DFT results

DFT-PBEsol predicts that cubic AlLu [Pm-3m, #221] (+0.8% axial strain in the [001] direction) has a lowest q = 0 optical phonon frequency ν_opt (minus sign if imaginary) of 242.2 cm^-1.

DFT-r2SCAN predicts that tetragonal AuGa2Ti [P4/mmm, #123] has a lowest q = 0 optical phonon frequency ν_opt (minus sign if imaginary) of 85.06 cm^-1.

PET-MAD-S 1.6+D3(BJ) (machine-learned potential) predicts that BaTaBiO6 [P312] has a lowest q = 0 optical phonon frequency ν_opt (minus sign if imaginary) of 77.16 cm^-1.

DFT-PBEsol predicts that tetragonal O6ScTaZr [P4_2nm, #102] (biaxial ε∥ = -2.4%, (001) plane) has a lowest q = 0 optical phonon frequency ν_opt (minus sign if imaginary) of 53.76 cm^-1.

PET-OMat-S (machine-learned potential) gives orthorhombic AlCr2Fe [Pmmm, #47] (biaxial ε∥ = -2.4%, (001) plane) a lowest q = 0 optical phonon frequency ν_opt (minus sign if imaginary) of 132.7 cm^-1.

Tersoff (force field) predicts that monoclinic CSi3 [C2/m, #12] (biaxial ε∥ = -0.75%, (001) plane) has a lowest q = 0 optical phonon frequency ν_opt (minus sign if imaginary) of 145.8 cm^-1.

SevenNet-l3i5 (machine-learned potential) predicts that monoclinic ordered Zn0.5Cd0.5Se0.75Te0.25 [Pm, #6] has a lowest q = 0 optical phonon frequency ν_opt (minus sign if imaginary) of 23.21 cm^-1.

rVV10 gives GeSc4STe6 [P-3m1] a lowest q = 0 optical phonon frequency ν_opt (minus sign if imaginary) of 17.75 cm^-1.

rigid-ion Morse (force field) gives tetragonal Ba2GeO4 (barium orthogermanate) [I4/mmm, #139] (+1% axial strain in the [001] direction) a lowest q = 0 optical phonon frequency ν_opt (minus sign if imaginary) of 101.5 cm^-1.

SevenNet-0 (machine-learned potential) gives trigonal CsIO6Pb [P312, #149] a lowest q = 0 optical phonon frequency ν_opt (minus sign if imaginary) of 47.34 cm^-1.

DFT-PBEsol gives monoclinic O8P2SrZr [C2/m, #12] a lowest q = 0 optical phonon frequency ν_opt (minus sign if imaginary) of -41.50 cm^-1, a one-third of the trace of the high-frequency dielectric tensor of 3.111 and a directionally averaged long-wavelength refractive index of 1.764.

DFT-PBEsol gives monoclinic Al4N3P [Cm, #8] (+0.75% [010]/[100] shear strain) a lowest q = 0 optical phonon frequency ν_opt (minus sign if imaginary) of 140.6 cm^-1.